Simulation summary

Task: estimate the RPBE//rev-vdW-DF2 result for adsorbed cyclic CCHCHCHCH on the CoSi₂(110) surface exposing both Co and Si (remark: the same calculation in rev-vdW-DF2 missed its lab check).
Answer: ΔE_form (ref. CH₄(g) and H₂(g)) 7.01 eV